First-principles data

alpha-cristobalite SiO2 (101) surface carrying 4.9 × 10¹⁴ single silanols/cm², band of the rock of CH3 bonded to C (mixed with the skeletal bend at N bonded to two C and Hf; Hf-N stretch of N bonded to two C and Hf; the 6th highest in wavenumber of 7 such; one mode per cell) at the reacting site after the step O-H* + Hf(NEt2)4 → O-Hf(NEt2)3* + HNEt2, 1.6 nm² cell / rev-vdW-DF2 (remark: not checked against measurements; the product may have lower forms) / infrared intensity I_⊥ (per cell, field perpendicular to the surface plane): 1.0 km/mol